Computed values

When an yttrium self-interstitial (Y_i) in Y3O4Br [Cmcm] (under the most favorable growth conditions for the defect) is calculated with r²SCAN with HSE06 band edges, the formation energy at the VBM for charge state +3 is -9.24 eV, the formation energy at the VBM for charge state +2 is -4.93 eV, the formation energy at the VBM for charge state +1 is -0.39 eV, the formation energy at the VBM for charge state 0 is 5.10 eV and the formation energy at the VBM for charge state -1 is 11.05 eV.

When a Ni3In(110) slab [Pm-3m] (top layer half a layer of Ni, then NiIn) is calculated with DFT-r2SCAN, the surface energy σ is 1.66 J/m².